Chevrel phase Mo6FeSe8 (R-3) by GGA-PBE => E_f -0.41 eV per atom